Lu2MnO2I4 (P-4m2) (transition: Néel) was studied in r2SCAN+rVV10 fit to orders, mean field, where its molecular-field Néel point (fit to ordered spin states) equals 371 K.

Within r²SCAN, the lanthanum tin telluride La2SnTe3 (P-4m2, tetragonal) is found to have a magnetic moment of 0.0 μ_B/atom.

Within r2SCAN+rVV10, Mn3Cl2 (R-3m) is found to have a ρ_calc of 4.04 g cm⁻³, a decomposition energy (negative if stable) of 271 meV per atom, a cohesive energy Ec of 3.33 eV per atom and a density of states at the Fermi energy of 0.27 per eV per atom.

Sc3Ir5Ga2 (R-3m) was studied in GGA-PBE, where its atomic volume equals 16 Å^3/atom.

ordered Ba0.5Ca0.5Hg2P2 (I-4m2, tetragonal) was studied in r²SCAN, where its bulk elastic modulus equals 34 GPa.

Within r²SCAN, the cesium mercury gold fluoride Cs2HgAuF6 (I4/mmm, tetragonal) is found to have an enthalpy of formation of -2.0 eV per atom.

Within r2SCAN+U, BeTi2O3 (Amm2) (no spin) is found to have a ρ_calc of 4.50 g cm⁻³ and a density of states at the Fermi energy of 0.685 per eV per atom.

Within r2SCAN+rVV10 fit to orders, the manganese iron sulfide Mn5Fe2S8 (Amm2, orthorhombic) (transition: Curie) is found to have a paramagnetic Curie temperature θp by total-energy mapping of magnetic orders of -1992 K.

Fe2Ba4S4I5 (I4/m, tetragonal) was studied in HSE, where its computed Eg^dir equals 2.47 eV.

Within HSE06+D3, YOCl (R-3m) is found to have a magnetic moment of 0.0 μ_B/atom.

Within r2SCAN+rVV10, AgPbSeF (R-3m) is found to have a ρ_calc of 7.97 g cm⁻³, a decomposition energy (negative if stable) of 59 meV per atom and a cohesive energy Ec of 3.59 eV per atom.

Within HSE, Li7N2F (R3m, rhombohedral) is found to have a computed band gap of 1.6 eV.